DFT results

Within r²SCAN, Ni₄Ce₃Si₄ (Immm, No. 71) is found to have a N(EF) of 0.91 per eV per atom.
Within r²SCAN, InMoZr₆ (R3̄, No. 148) is found to have a N(EF) of 0.96 per eV per atom.
Y6GaSn2 (P-62m) was studied in r²SCAN, where its N(EF) equals 0.41 per eV per atom.
Within r²SCAN, Pt₂PdZr (P4/mmm, No. 123) is found to have a N(EF) of 0.13 per eV per atom.
NiNb₄Ge (P4/mcc, No. 124) was studied in r²SCAN, where its N(EF) equals 0.89 per eV per atom.
Within r²SCAN, Sn₃AgLa₅ (P6₃/mcm, No. 193) is found to have a N(EF) of 0.51 per eV per atom.
Within r²SCAN, Ag₄Cu₂Ba₃ (C2/m, No. 12) is found to have a N(EF) of 0.37 per eV per atom.
Within r²SCAN+rVV10, Ca₂P (Fm3̄m, No. 225) is found to have a N(EF) of 0.37 per eV per atom.
Al₄RhY (Cmcm, No. 63) was studied in r²SCAN, where its N(EF) equals 0.28 per eV per atom.
Zn₄Ag₄Ba₃ (Immm, No. 71) was studied in r²SCAN, where its N(EF) equals 0.58 per eV per atom.
Within r²SCAN, Pd₅Sr₂Ge₄ (Cmce, No. 64) is found to have a N(EF) of 0.40 per eV per atom.
BiAu₆Ag₅ (Immm, No. 71) was studied in r²SCAN, where its N(EF) equals 0.28 per eV per atom.